compound; symmetry; system; functional; remark; result
ordered Ga0.125Al0.875N; No. 8; Au_Al center, ordered compound, not a random alloy, Wyckoff site 2a, 4 × N at d_avg = 1.90 Å; r²SCAN with HSE06 band edges; such peaks were too low in GaN; emission peak if radiative (hole capture at charge -2) 2.36 eV
fluorite CaF2; -; La_Ca-F_i complex, ground-state configuration in each charge state; r²SCAN; not checked against measurements; "transition level above valence band (+1/0) 0.27 eV; pressure coefficient of the transition level's height above the valence band (+1/0) -11 meV/GPa; pressure coefficient of the transition level's depth below the conduction band (+1/0) 78 meV/GPa"
CdF2 bulk; Fm-3m; etch reaction CdF2(s) + TMEDA(g) → CdF2(TMEDA)(g) (TMEDA = tetramethylethylenediamine); HSE06-D3(BJ)//r²SCAN+rVV10; only r2SCAN+rVV10 has a lab check's verdict; overall reaction energy per atom removed 1.43 eV
CoSi2; Fm-3m; Sb on Si's site near Si on Co's site; r²SCAN; probably only metastable against splitting into two defects; "relaxation volume (192-site supercell) 18.5 Å³; distance from the defect atom to the nearest Co atom 2.38 Å; Bader charge of the Sb defect atom 0.25 e"
amorphous Ga2O3; -; one Ar atom, at one cell's lowest site, centred 2.26 Å from the nearest atom of the undisturbed glass, closest contact Ar to O 2.68 Å; rev-vdW-DF2 on r²SCAN+rVV10 geometries; "not checked against measurements; a learned potential made the glass; bonds of the glass change"; solution energy (from the free gas, negative if bound) 1.14 eV
bare Ir(111) substrate; -; ordered monolayer of the carboxylic acid C3H6O2 (R-COOH → RCOO* + ½ H2, R = ethyl), molecular coverage 3.93 nm⁻², 1 per periodic cell; rev-vdW-DF2; -; "mean number of bonds to the surface 2 per molecule; mean bond length from the molecule's O to the surface's Ir 2.12 Å"
reaction NiCp(NO)* → Ni(Cp)* + NO* on Si-terminated NiSi2(111) precovered with 15.6 Ni per nm²; -; A = 1.15 nm²; harmonic transition-state theory on optB88-vdW//rev-vdW-DF2; "the same calculation in rev-vdW-DF2 missed its lab check on clean surfaces' barriers; may be too fast, as any rise to the separated fragments isn't counted"; "log10 of the forward rate constant in s⁻¹ (200 °C) 3.1; log10 of the forward rate constant in s⁻¹ (300 °C) 4.8; log10 of the forward rate constant in s⁻¹ (400 °C) 6.0; log10 of the reaction probability per collision from the gas (300 °C) 0.0"
rutile GeO2; No. 136; Nb_Ge center, total magnetic moment 0 μB for q = +1 and 1 μB for q = 0; r²SCAN + one-dimensional multiphonon theory with HSE06 coupling; "other routes probably dominate; such values missed their lab check badly, and real capture can be far faster"; direct multiphonon capture cross-section at 300 K (electron capture at charge +1) 5.7e-16 cm²
bare Co(0001) substrate; -; ordered monolayer of the alcohol C18H38O (R-OH → RO* + ½ H2, R = octadecyl), molecular coverage 3.81 nm⁻², 1 per periodic cell; rev-vdW-DF2; this kind of calculation missed its lab check; monolayer thickness (from the uncoated surface's top atom to the molecules', not counting H) 17.3 Å
amorphous InGaZnO4 of low density (5.53 g/cm³); -; "Zn atom (bonded to 4 O; 2.57 Å from the defect) at an O vacancy with one H 2.6 Å away (charge -1; as H on metal; the missing O was bonded to 2 In and 1 Zn; the metals nearest to the vacant site are In at 1.5 Å, In at 1.9 Å, Zn at 3.3 Å, Zn at 3.4 Å and Zn at 3.5 Å)"; HSE06 on r²SCAN geometries; "such values missed their lab check; a learned potential made the glass; the structure isn't a minimum in HSE06; metals trap two of the electrons, and in HSE06 such forms are almost never as stable as charge +1"; quadrupole coupling C_Q of ⁶⁷Zn 25.7 MHz
C; No. 227; Ge_C-C_i complex, charge -1, spin 1/2, about Cs symmetry, nucleus: C with 3 C at 1.33 to 1.44 Å and 1 Ge at 2.08 Å, part of the defect, 1.33 Å from the atom with the most spin; r²SCAN on HSE06 geometries; -; net spin on the atom (in its Voronoi cell) -0.004 electrons
amorphous hydrogenated silicon with 10 at.% hydrogen content (simulated as H12Si108); -; reaction Si-H + CH3OH → Si-OCH3 + H2 of one molecule with one Si-H bond, at one 1.5 Å bond picked as typical, with the attacked Si bonded to H at 1.50, Si at 2.33, Si at 2.35 and Si at 2.48 Å, and the leaving H to 1 Si, with the molecule beside it, before it reacts; r²SCAN+rVV10; a learned potential made the glass; "distance from the attacked Si to the leaving H 1.50 Å; distance from the attacked Si to the molecule's O 5.30 Å; distance from the molecule's O to the transferred H 0.97 Å; distance from the leaving H to the transferred H 4.93 Å"
Si self-diffusion along the Σ9 (221)[1-10] symmetric tilt grain boundary in diamond-cubic Si; -; defect charge 0; HSE06; not checked against measurements; "activation energy including any defect formation (along [1-10]) 3.50 eV; activation energy including any defect formation (along [11-4]) 4.31 eV"
fully dehydroxylated α-quartz SiO2(0001) face with surface siloxane bridges; -; Al atom (bonded to O and 2 C, and to O of the surface) of intact adsorbed AlMe2(OiPr), adsorbed at a surface density of 0.70 × 10¹⁴ per cm²; r²SCAN+rVV10; -; "bond length Al-O 1.81 Å; shortest bond length Al-C 1.94 Å; longest bond length Al-C 1.95 Å; bond length Al-O (to the surface) 1.96 Å; height above the adsorbate-free surface's top heavy atom 2.0 Å"
reaction MoH2Cp2* → MoH2(Cp)* + (Cp)* on Mo/N-terminated β-Mo2N(001); -; -; optB88-vdW//rev-vdW-DF2; "the same calculation in rev-vdW-DF2 missed its lab check; an adsorbate's ring lies on the surface, and has nearly left its metal; it probably has a faster way to split"; activation barrier from the adsorbed reactant 0.04 eV
N on O's site near the interface of amorphous HfO2 on amorphous InGaZn4O7; -; 2.9 Å into the amorphous InGaZn4O7 from interface 2, at a site bonded to 1 Ga + 3 Zn; HSE06; "one site in one model; a metastable level; the glass itself may hold the carrier; includes a wider rearrangement of the stack; not converged with the cell's size; its depth differs with its charge; this method missed its lab check"; "transition level above valence band of amorphous InGaZn4O7 (+2/+1) 2.07 eV; transition level below conduction band of amorphous InGaZn4O7 (+2/+1) 0.41 eV; transition level above valence band of amorphous HfO2 (+2/+1) 2.09 eV; transition level below conduction band of amorphous HfO2 (+2/+1) 3.46 eV; transition level above valence band of amorphous InGaZn4O7 (+1/0) 2.35 eV; transition level below conduction band of amorphous InGaZn4O7 (+1/0) 0.13 eV"
cubic Y2O3; Ia-3; Co on Y's site, charge -2, spin 1, on the Y site with 6 O at a mean 2.28 Å, about C1 symmetry, nucleus: Y with 6 O at 2.23 to 2.36 Å, 3.27 Å from the atom with the most spin; PBEsol on HSE06 geometries; -; net spin on the atom (in its Voronoi cell) -0.022 electrons
reaction Co(acac)2* → Co(acac)* + acac* on Al/Co-terminated CoAl(110); -; acac: acetylacetonate; rev-vdW-DF2; -; "Co-O distance in the transition state (breaking bond) 2.75 Å; magnitude of the transition state's imaginary frequency (rigid slab) 63 cm-1; net Bader charge on the adsorbate in the transition state -2.53 e; zero-point correction to the forward barrier -0.07 eV"
hafnon (HfSiO4); -; Mn_Hf center, charge -1, spin 2, about C2v symmetry, nucleus: O with 1 Si at 1.64 Å, 1 Mn at 1.97 Å and 1 Hf at 2.28 Å, 1.97 Å from the atom with the most spin, mean of 2 alike; r²SCAN on HSE06 geometries; in a test radical the isotropic part was over 25% off the all-electron value; "isotropic ¹⁷O hyperfine coupling a 2.65 MHz; axial ¹⁷O hyperfine coupling b (A∥ = a + 2b) 1.34 MHz"
transition state for conversion of SiBr3F and HF into SiBr2F2 and HBr by homogeneous vapor-phase protonolysis; -; S = 0 pathway; ωB97X-D3(BJ); -; "Si-Br distance (breaking bond) 2.49 Å; Si-Br Mayer bond order (breaking bond) 0.77; H-F distance (breaking bond) 1.05 Å; H-F Mayer bond order (breaking bond) 0.62; Si-F distance (forming bond) 1.88 Å; Si-F Mayer bond order (forming bond) 0.60"
zinc-blende AlN co-doped with 2.08% Hf on the cation sublattice and 2.08% C on the anion sublattice; -; zero stress, one Al47HfCN47 special quasirandom structure (SQS); r²SCAN; not checked against measurements; energy relative to the wurtzite phase 55.5 meV per formula unit
zinc-blende GaP; No. 216; Cr_Ga center, charge -2, spin 5/2, about Td symmetry, nucleus: Cr with 4 P at 2.40 Å, part of the defect and with the most spin; HSE06; "transition-metal guests' couplings missed their lab check; the orbital term is left out, and may be large"; "principal ⁵³Cr hyperfine value (smallest in size) 15.0 MHz; principal ⁵³Cr hyperfine value (middle in size) 15.0 MHz; principal ⁵³Cr hyperfine value (largest in size) 15.0 MHz; core-polarization part of the isotropic ⁵³Cr hyperfine coupling 43.4 MHz"
amorphous InGaZnO_x (In/Ga/Zn molar ratio 10/1/1); -; nearest metal to an H on metal at an O vacancy holding one H (charge +1); LAK ΔSCF on r²SCAN geometries; "not checked against measurements; a learned potential made the glass"; scatter (1σ) of the core-level In 3d binding-energy shift (over 15 sites where that is In) 0.17 eV
reaction Al(dmap)I* → AlI* + dmap* on Al-terminated NiAl(100); -; dmap: 1-dimethylamino-2-propoxide; rev-vdW-DF2; this method puts whole depositions too far uphill; reaction energy (each species adsorbed separately) -0.21 eV